## As4 Si1 Sn1 Zn2 (I-42m), biaxial ε_∥ = +0.8%, (001) plane
PET-OMAD-S (machine-learned potential) results
energy difference ΔE with respect to the unstrained lattice: 0.796 meV/atom
mean in-plane stress σ_∥ (positive = tensile): 0.669 GPa

## LaAlF6 (R-3)
DFT-r2SCAN results
remark: doubtful: the cell's symmetry or starting geometry may have kept it from a lower structure
atomic volume: 17.7 Å3/atom

## orthorhombic WP2, biaxial ε_∥ = -2%, (001) plane
MS-B86bl results
average DOS within approximately ±0.2 eV of the Fermi level: 0.159 states/eV per atom
energy difference ΔE with respect to the unstrained lattice: 16.12 meV/atom
mean in-plane stress σ_∥ (positive = tensile): -8.946 GPa

## PbFCl-type ZrOS
DFT-r2SCAN results
lattice parameter along the a axis: 3.601 Å
c-axis lattice parameter: 6.376 Å
volumetric mass density: 5.596 g/cm^3
average nearest-neighbor distance: 2.381 Å
experimental value: ZrOS (phase not stated): density 4.87 g/cm³

## O5 Pb4 S3 (P1)
DFT-PBEsol results
average DOS within approximately ±0.4 eV of the Fermi level: 0.368 states/eV per atom

## Br3 Ga1 K1 (C2/m), at the lattice parameters of RbGaBr3
r2SCAN+D3(BJ) results
calculated electronic band gap: 3.55 eV

## In2 Se4 Zn1 (P-42m)
DFT (LDA) results
frequency of the lowest Γ-point optical mode (negative values denote imaginary frequencies): 51.12 cm⁻¹

## O4 Sb1 Sc1 (Cmmm)
DFT-PBEsol results
formation enthalpy: -2.39 eV/atom